Computed values

[HSE12s] hexagonal Au₅Al (No. 189), (101̄0) face, film thickness 8.6 Å (remark: doubtful: it includes the strain energy of another functional's geometry): γ_surf = 0.96 J/m^2
[HSEsol] tetragonal RuCo₄Al₅ (No. 123), (110) face, film thickness 8.1 Å (remark: doubtful: it includes the strain energy of another functional's geometry): γ_surf = 2.73 J/m^2
[DFT-HSE06] BaIrPtO6 (P312), (11-20) surface, 10.6 Å film: maximum spin magnetic moment on a single atom = 0.902 Bohr magnetons
[DFT-HSE06] monoclinic AgInZrTe₃ (No. 11), (010) face, film thickness 6.1 Å: theoretical band gap = 0.00 eV
[AM05] monoclinic CoPt₃Ni₂Al₆ (No. 12) (remark: not the ground state): density of states N(E) averaged over approximately EF ± 0.4 eV = 0.456 states/eV per atom, spin polarization near EF = -9.21 %, maximum spin magnetic moment on a single atom = 0.655 Bohr magnetons
[AM05] RuPtO4 (P21/c), neutral B interstitial, 24-atom cell: density of states N(E) averaged over approximately EF ± 0.4 eV = 0.420 states/eV per atom
[DFT-PBEsol] hexagonal TaMnGe (No. 189), (101̄0) face, film thickness 16.7 Å: E_vac − EF = 4.34 eV
[DFT-PBEsol] YPt2Al (P63/mmc): compression modulus = 143 GPa
[DD-RSH-CAM] trigonal Cd₂Zn₆S₅Se₃ (No. 156), neutral S monovacancy (site 5 of 5), 48-site supercell: theoretical largest energy gap near the Fermi level = 2.332 eV, theoretical energy gap between occupied and unoccupied states = 2.332 eV
[DFT-HSE06] USSe (Pnma): density of states N(E) averaged over approximately EF ± 0.4 eV = 0.040 states/eV per atom, spin polarization near EF = 67.07 %, maximum spin magnetic moment on a single atom = 1.867 Bohr magnetons
[DFT-HSE06] hexagonal Pd₆Sn₂Si (No. 189), (101̄0) face, film thickness 6.0 Å: E_vac − EF = 4.60 eV
[DFT-PBEsol] hexagonal TiAg₂ (No. 191): mean atomic volume = 16.5 Å^3/atom